First-principles data

1. In$_{2}$Ti$_{3}$Ta$_{3}$ (I4mm): LDA (remark: doubtful: it includes the strain energy of another functional's geometry) mixing enthalpy with respect to P4/mmm Ti$_{3}$In and P4/mmm Ta$_{3}$In 71.08 meV atom⁻¹